Within HISS, the fluorine-on-oxygen substitutional defect in InGaZnO₄ (amorphous, 3 K/ps cooling) (O site with Ga–O = 1.85 Å and Zn–O = 2.03, 2.07, 2.09 Å before defect formation, E_F = E_CBM, chemical potentials from ½F₂ and ½O₂) (remark: a learned potential made the glass; not checked against measurements; one site in one model) is found to have an E^f (q = +1) of -0.29 eV and an E^f (q = -1) of 0.65 eV.
CH2CH2OH adsorbed on Mo(110) precovered with 5.3 Br per nm² (1.12 nm² cell) was studied in optB88-vdW//rev-vdW-DF2 (remark: the same calculation in rev-vdW-DF2 missed its lab check on clean surfaces; the layer rearranges into a higher form than its reference, and a lower one may exist), where its formation energy taking CH₄(g), H₂O(g) and H₂(g) as reference states equals 1.43 eV and its change in adsorption energy relative to the clean surface (positive = weaker binding) equals 0.54 eV.
Within rev-vdW-DF2, the Ta(N(CH₃)₂)3 surface species on the Si-terminated (101̄2) face of TaSi₂ (remark: this method missed its lab check) is found to have an E_form using solid Ta and CH₄, NH₃ and H₂ gases as references of 2.50 eV.
the C2–TiSi₂(131) adsorption system (Strukturbericht C54 substrate, Si/Ti termination, Miller indices in the a < b < c setting) was studied in optB88-vdW//rev-vdW-DF2 (remark: the same calculation in rev-vdW-DF2 missed its lab check), where its formation energy with CH₄(g) and H₂(g) as reference states equals 2.84 eV.
Within HSE06 hybrid DFT, one Cl atom replacing one O atom in amorphous In-Ga-Zn oxide (In:Ga:Zn atomic ratio 2:3:1) (E_F at CBM, vs. ½Cl₂ and ½O₂, original O-site coordination: 1 Ga (1.83 Å) + 2 In (2.01, 2.33 Å)) (remark: a learned potential made the glass; not checked against measurements; one site in one model) is found to have an E^f (q = +1) of 2.39 eV.
Within r2SCAN meta-GGA, interstitial H near the interface of SiO2 on Si(110) (0.0 Å into the Si from interface 2, bonded to 1 O at charge +1, bonded to 1 Si at charge -1, Fermi level at the VBM of Si, against H2 molecules) (remark: one site in one model; not checked against measurements) is found to have a defect formation energy E_f for q = -1 of 1.74 eV.
Within HSE06 (relaxed in HSE06), a-In-Ga-O (In:Ga = 1:2) containing an F_i defect (fluoride site at q = -1, bond lengths F–Ga 1.92 Å and F–In 2.14 Å, E_F at the CBM, referenced to ½F₂) (remark: a learned potential made the glass; not checked against measurements; one site in one model) is found to have an E^f (q = -1) of -3.43 eV.
Within DD-PBE0, a-In-Zn-O (In:Zn = 1:1) containing an O_i defect (at a site where it rests at charge 0 as a peroxide ion, with O bonded to Zn at 2.04 Å, In at 2.21 Å, Zn at 2.27 Å, and O bonded to Zn at 2.07 Å, In at 2.17 Å, Zn at 2.28 Å, Fermi level at the conduction band minimum, against ½O2) (remark: a learned potential made the glass; not checked against measurements, and a related check on crystals missed; a single hole may be bound too weakly; one site in one model) is found to have an E^f (q = -1) of 0.06 eV.
Within RPBE//rev-vdW-DF2, c-CCCHCHCHCH/Ru(0001) (remark: the same calculation in rev-vdW-DF2 missed its lab check) is found to have a formation energy with CH₄(g) and H₂(g) as reference states of 7.55 eV.
Within r2SCAN+rVV10//rev-vdW-DF2, CCHC adsorbed on the Al-terminated Al₃Ta(110) surface (remark: the same calculation in rev-vdW-DF2 missed its lab check) is found to have a formation energy with CH₄(g) and H₂(g) as reference states of 4.98 eV.
a-In-Ga-O (In:Ga = 2:1) containing an O_i defect (at a site where it rests at charge 0 as a peroxide ion, with O bonded to Ga at 1.96 Å, Ga at 2.23 Å, and O bonded to Ga at 1.96 Å, In at 2.28 Å, Fermi level at the conduction band minimum, against ½O2) was studied in r2SCAN meta-GGA (remark: a learned potential made the glass; not checked against measurements, and a related check on crystals missed; a single hole may be bound too weakly; one site in one model), where its E^f (q = -1) equals 0.51 eV.
Within optB88-vdW//rev-vdW-DF2, SiFN(CH₃)₂ adsorbed on the Si-terminated CoSi₂(111) surface (remark: the same calculation in rev-vdW-DF2 missed its lab check) is found to have a formation energy w.r.t. CH₄(g), NH₃(g), SiH₄(g), HF(g) and H₂(g) of -0.87 eV.
CN adsorbed on the Al-terminated (110) surface of γ-TiAl was studied in rev-vdW-DF2 (remark: this method missed its lab check), where its formation energy taking CH₄(g), NH₃(g) and H₂(g) as reference states equals 1.34 eV.
Within r2SCAN+rVV10//rev-vdW-DF2, NH2 adsorbed on Pt(111) (remark: the same calculation in rev-vdW-DF2 missed its lab check) is found to have a formation energy with NH₃(g) and H₂(g) as reference states of -0.31 eV.
oxygen vacancy near the a-SiO₂/a-InGaZnO₄ interface (site with 1 In, 1 Si and 1 Zn neighbors in amorphous InGaZnO₄, 0.7 Å away from interface 2, electron chemical potential at the a-InGaZnO₄ VBM, with respect to O₂ molecules) was studied in HISS (remark: one site in one model; a lower structure may be missing; not checked against measurements), where its defect formation energy E_f for q = +2 equals -2.50 eV.
SiHI/NiSi(010) (Ni/Si-terminated, axis convention b < a < c) was studied in r2SCAN+rVV10//rev-vdW-DF2 (remark: the same calculation in rev-vdW-DF2 missed its lab check), where its formation energy taking SiH₄(g), HI(g) and H₂(g) as reference states equals -2.30 eV.